Simulation summary

With rev-vdW-DF2, we obtain for IrMn₃ (Pm3̄m) (remark: doubtful: it includes the strain energy of another functional's geometry) an enthalpy of formation of -0.08 eV per atom.
Calculations on TaNb2MoW2 (C2/m) with WC yield a D(E) averaged from about 0.4 eV below to about 0.4 eV above E_F of 0.723 states/eV per atom.
Calculations on ZnHgSeTe (Pmn2₁) with r2SCAN+SOC yield a cell volume per atom of 28.4 Å^3/atom.
Calculations on a BiIn₃Te₄(100) slab (I4/mmm) (slab thickness = 15.6 Å) with PET-MAD-S 1.6 (machine-learned potential) yield a surface energy per unit area of 0.22 J m⁻².